| Crystal | Space group | System | Theory | Result |
|---|---|---|---|---|
| Cd<sub>3</sub>GeS<sub>3</sub>Te | #38 | - | r2SCAN | mean atomic volume 26.4 Å^3/atom |
| C4H5BrN2O | P-1 | -3% biaxial strain in the (001) plane, other dimensions held | rVV10 | harmonic mean of the directional hole effective masses 2.682 mₑ; energy difference ΔE with respect to the unstrained lattice 3.190 meV/atom; average in-plane stress (σ<sub>xx</sub> + σ<sub>yy</sub>)/2 (tensile > 0) -1.811 GPa |
| Cu<sub>2</sub>W<sub>3</sub>Ta | #65 | -1.5% uniaxial deformation along [010] | MVS | DOS within ~0.2 eV of E<sub>F</sub> 0.656 states/eV per atom |
| Ca2Pt2Al | Immm | +0.75% uniaxial strain along [001] | r2SCAN | mean atomic volume 21.4 Å^3/atom |
| SnCrSrBaO<sub>6</sub> | #216 | - | MS0 | magnetization M 0.20 μ_B/atom |
| Fe5Si7 | I4mm | - | PBEsol | mean atomic volume 12.4 Å^3/atom |
| Sc<sub>2</sub>Se<sub>2</sub>Te | #160 | - | rVV10 | mean atomic volume 26.3 Å^3/atom |
| MgPbSrH<sub>6</sub> | #156 | - | N12 | second-order elastic constant C<sub>13</sub> 19.01 GPa; second-order elastic constant C<sub>33</sub> 78.00 GPa; second-order elastic constant C<sub>44</sub> 36.77 GPa; polycrystalline Poisson's ratio ν (Hill average) 0.146; isotropic aggregate V<sub>P</sub> 3.928 km s⁻¹; v<sub>t</sub> (polycrystal) 2.529 km s⁻¹ |